Calculated properties

With LC-ωPBE, we obtain for KRbGd₂Se₂S₂ (space group P2/m, No. 10) (superlattice, 1/1 stacking) a largest atomic spin magnetic moment of 6.992 Bohr magnetons.
With HSE, we obtain for U2SOTe2 (space group P21/m) (2 + 2 superlattice) a largest atomic spin magnetic moment of 2.055 Bohr magnetons.